Simulation summary

| compound | space group | theory | splitting of the top two valence bands [eV] |
|---|---|---|---|
| Sr3AsP2 | P-62m | r2SCAN+rVV10 | 0.00 |
| C₁₆H₈F₃NS₃ | P1̄ | r2SCAN+rVV10 | 0.00 |
| CsSbS2 | P21/c | r2SCAN+rVV10 | 0.00 |
| NaPaOS2 | Cmcm | r²SCAN | 0.67 |
| C₈H₁₆Au₂N₈Pt | P1̄ | r2SCAN+rVV10 | 1.80 |
| PbGaF₅ | C2/c | r²SCAN | 0.14 |
| K₄Tb₃HoS₈ | R3̄m | r2SCAN+rVV10 | 0.00 |
| Li2La2Ti3O10 | I4/mmm | r²SCAN | 0.00 |
| CsPaH₂F₈ | P3̄ | r²SCAN | 0.12 |
| C₁₂H₁₀F₃N₃O | P1̄ | r2SCAN+rVV10 | 0.00 |
| K₃VO₃S | P2₁/m | r²SCAN | 0.00 |
| Ca₆GaN₅ | P6₃/mcm | r²SCAN | 0.00 |
| ThNiSn | F4̄3m | r²SCAN | 0.00 |
| In₃(PO₄)₂ | I4̄3d | r²SCAN | 0.00 |
| Rb₃La₃HfS₈ | R3̄m | r2SCAN+rVV10 | 0.00 |
| Ba₂AuN | R3̄m | r2SCAN+rVV10 | 0.26 |
| Na17Al5O16 | Cm | r²SCAN | 0.00 |
| Li₃B₇O₁₂ | P1̄ | r²SCAN | 0.07 |
| Cs₂Sn₂Se₂S | C2/m | r2SCAN+rVV10 | 1.41 |
| Cs2RbTlF6 | Fm-3m | r²SCAN | 0.00 |
| Cs₄Rb₃AgF₈ | C2/m | r²SCAN | 0.44 |
| Cs2MgCdBi2 | P-4m2 | r2SCAN+rVV10 | 0.00 |
| KHClF | Ima2 | r²SCAN | 0.07 |
| C₁₆H₁₂Cl₂O₂S | P1̄ | r2SCAN+rVV10 | 0.01 |
| LaAgCdAs2 | P3m1 | r²SCAN | 0.00 |
| SrLaCuSe3 | Pnma | r2SCAN+rVV10 | 0.00 |
| Ca₂GeS₄ | Ama2 | r²SCAN | 0.06 |
| Ba₂ZrSeS₃ | Immm | r2SCAN+rVV10 | 0.03 |
| Na₂MgB₄N₄H₂₀ | I4₁/a | r²SCAN | 0.00 |
| Ba₂ZnTeSe₅ | Cmc2₁ | r2SCAN+rVV10 | 0.14 |
| RbZn₄(BO₃)₃ | P2/c | r²SCAN | 0.00 |
| ZnTiAs₂O₆ | Cm | r²SCAN | 0.00 |